DFT results

formula & system & functional & remark & relative energy of substitutional B, referenced to the most stable B state there [eV] & energy difference between interstitial B and the most stable state of B there [eV] \\
\hline
B diffusion along the coincidence interface of Cu(111) with bcc Ta(110) & 14:10 coincidence cell, rotation angle 10.2°, Ta strained by 3.1% and -2.7% & RPBE & the same calculation in r2SCAN missed its lab check; an idealized interface & 1.10 & 0.00 \\